First-principles data

TASK predicts that C8H12 (space group C2/c, No. 15) (at 2 GPa) has a conduction-band effective mass of 1.25 m₀.
DFT-PBEsol gives Mg2Zn2SeTe3 (space group P-4m2, No. 115) a conduction-band effective mass of 0.14 m₀.
HLE17 predicts that Mo2O2ICl7 (space group P1, No. 1) (at 2 GPa) has a conduction-band effective mass of 1.46 m₀.
DFT-HSE06 predicts that SrVAlS4 (space group P4/nbm) has a conduction-band effective mass of 1.85 m₀.
DFT-HSE06 gives Ca4As2HBr (space group R-3m, No. 166) a conduction-band effective mass of 0.56 m₀.
HSE06+D3 gives C6H10F6N2Si (space group P2/c, No. 13) (at 2 GPa) a conduction-band effective mass of 1.93 m₀.
DFT (LDA) gives Pb3STe2 (space group Immm, No. 71) (remark: doubtful) a conduction-band effective mass of 0.13 m₀.
DFT-PBEsol predicts that RbCuF6 (space group R-3, No. 148) (remark: doubtful: two programs disagree under PBEsol) has a conduction-band effective mass of 4.97 m₀.
DFT-PBEsol predicts that Ba2ZnO3 (space group Immm, No. 71) (+2% strain applied along the [100] axis) has a conduction-band effective mass of 0.58 m₀.
rMS-RPBEl predicts that RbN3 (space group R-3m, No. 166) has a conduction-band effective mass of 1.00 m₀.
GAM gives Na2AlGaTe4 (space group Pc, No. 7) a conduction-band effective mass of 0.24 m₀.
DFT (LDA) gives PbHgS2 (space group P3m1, No. 156) (at 2 GPa) a conduction-band effective mass of 0.30 m₀.
DFT-PBEsol predicts that SrGeP2O8 (space group C2/m, No. 12) has a conduction-band effective mass of 0.64 m₀.
DFT-r2SCAN predicts that Ag2HgSiSeTe3 (space group Cm, No. 8) has a conduction-band effective mass of 0.11 m₀.
DFT-PBEsol gives Pb3Cd2S5 (space group I4/mmm, No. 139) (+1.5% isotropic strain within the (100) plane) (remark: doubtful: the gap is so narrow that the bands may be inverted) a conduction-band effective mass of 0.24 m₀.
mBJ gives CSe2 (space group Pa-3, No. 205) (at 1.5 GPa) a conduction-band effective mass of 1.70 m₀.
DFT-r2SCAN gives MnGe2O5 (space group P-1, No. 2) (remark: not the ground state) a conduction-band effective mass of 0.31 m₀.
DFT-PBEsol gives delafossite AgInO2 (strained +3.6% in shear between [11-20] and [0001]) (remark: doubtful: the gap is so narrow that the bands may be inverted) a conduction-band effective mass of 0.30 m₀.
DFT-PBEsol predicts that BaC4O4 (space group I41/amd, No. 141) (remark: doubtful) has a conduction-band effective mass of 4.94 m₀.
HISS predicts that MgZn3S4 (space group P-43m, No. 215) has a conduction-band effective mass of 0.22 m₀.
rev-vdW-DF2 gives S (space group P21/c, No. 14) (uniaxially strained by -3.6% along [001], zero transverse strain) a conduction-band effective mass of 0.72 m₀.
rev-vdW-DF2 predicts that CO (space group Pnma, No. 62) (at 1 GPa) has a conduction-band effective mass of 1.25 m₀.
r2SCAN+D3(BJ)+SOC predicts that C2Br3N (space group P21/c) (at 1.5 GPa) has a conduction-band effective mass of 2.06 m₀.
r2SCAN-L predicts that Y3TaO7 (space group Cmcm, No. 63) (remark: doubtful: the result may have an error that comes from the set-up or the analysis) has a conduction-band effective mass of 1.51 m₀.
rVV10 gives C2H6O2 (space group P212121, No. 19) a conduction-band effective mass of 1.51 m₀.
AK13 gives C6H6N2O2Te (space group P-1, No. 2) a conduction-band effective mass of 3.06 m₀.
vdW-DF-cx predicts that MgSn2ZnO4 (space group Imm2) has a conduction-band effective mass of 0.24 m₀.
DFT-HSE06 gives K2Sb2SSe3 (space group P1, No. 1) (at 4 GPa) (remark: doubtful) a conduction-band effective mass of 0.29 m₀.
DFT-HSE06 gives GaIn3AlN5 (space group Imm2, No. 44) a conduction-band effective mass of 0.14 m₀.
DFT-r2SCAN gives La4Ti3O12 (space group R-3, No. 148) (-1% isotropic strain within the (11-20) plane) a conduction-band effective mass of 1.60 m₀.
PBEsol+D3(BJ) gives La2PbI2 (space group R-3m, No. 166) (+1% isotropic strain within the (001) plane) (remark: doubtful) a conduction-band effective mass of 0.33 m₀.
DFT-r2SCAN predicts that KYIn2Cl6 (space group R3, No. 146) (strained +3% in shear between [1-100] and [0001]) (remark: doubtful) has a conduction-band effective mass of 0.99 m₀.